Computed values

According to r2SCAN+rVV10, Hg$_{2}$Sb$_{2}$O$_{7}$ in Fd-3m, #227 has a calculated smallest valence-to-conduction band separation at the same k-point of 0.80 eV.
According to r2SCAN, a (011)-oriented CsTaWO$_{6}$ surface in Imma, #74 has a surface energy σ of 1.34 J m-2.